DFT results

SnGe3 (R3m), (11-20) slab, 6.3 Å film with H-terminated surfaces
functional: PBEsol
γ (relative to bulk and molecular H2): 0.358 J/m^2

4H-Ge (P63/mmc), (10-10) surface, 13.9 Å film, hydrogen-capped
functional: rev-vdW-DF2
remark: doubtful: it includes the strain energy of another functional's geometry
γ (relative to bulk and molecular H2): 0.541 J/m^2

zinc-blende SiGe, (110) slab, 7.8 Å film with H-terminated surfaces
functional: PBE
remark: doubtful: it includes the strain energy of another functional's geometry
γ (relative to bulk and molecular H2): 0.227 J/m^2

3C-SiC (F-43m), (110) surface, 9.3 Å film, hydrogen-capped
functional: PBE
γ (relative to bulk and molecular H2): -0.081 J/m^2

zinc-blende SiSn, (110) slab, 12.7 Å film with H-terminated surfaces
functional: PET-OMAD-S (machine-learned potential)
γ (relative to bulk and molecular H2): 0.305 J/m^2

SnSi5 (I-4m2), (100) slab, 7.9 Å film with H-terminated surfaces
functional: LDA
remark: doubtful: it includes the strain energy of another functional's geometry
γ (relative to bulk and molecular H2): 0.055 J/m^2

SnGe (P-6m2), (0001) slab, 7.2 Å film with H-terminated surfaces
functional: PBEsol
remark: doubtful: it includes the strain energy of another functional's geometry
γ (relative to bulk and molecular H2): 0.395 J/m^2

diamond cubic Si (Fd-3m), (111) surface, 15.7 Å film, hydrogen-capped
functional: LAK
remark: doubtful: it includes the strain energy of another functional's geometry
γ (relative to bulk and molecular H2): 0.040 J/m^2

SnSi2Ge3 (Imm2), (010) slab, 6.1 Å film with H-terminated surfaces
functional: PBEsol
γ (relative to bulk and molecular H2): 0.265 J/m^2

Ge3Si (P3m1), (11-20) slab, 11.9 Å film with H-terminated surfaces
functional: LDA
remark: doubtful: it includes the strain energy of another functional's geometry
γ (relative to bulk and molecular H2): 0.141 J/m^2

α-tin, (001) slab, 8.3 Å film with H-terminated surfaces
functional: PBE
γ (relative to bulk and molecular H2): 0.640 J/m^2

lonsdaleite (C) (P63/mmc), (10-11) surface, 12.5 Å film, hydrogen-capped
functional: PBE
γ (relative to bulk and molecular H2): -0.952 J/m^2

SnSi3 (C2/m), (110) slab, 3.9 Å film with H-terminated surfaces
functional: PBEsol
γ (relative to bulk and molecular H2): 0.275 J/m^2

Sn2GeSi (R3m), (11-20) slab, 4.3 Å film with H-terminated surfaces
functional: PET-MAD-S 1.6+D3(BJ) (machine-learned potential)
γ (relative to bulk and molecular H2): 0.522 J/m^2

GeSi3 (R3m), (11-20) surface, 7.8 Å film, hydrogen-capped
functional: SevenNet-l3i5 (machine-learned potential)
γ (relative to bulk and molecular H2): 0.214 J/m^2

SnSiGe2 (P3m1), (11-20) slab, 4.1 Å film with H-terminated surfaces
functional: MACE-MPA-0 (machine-learned potential)
γ (relative to bulk and molecular H2): 0.224 J/m^2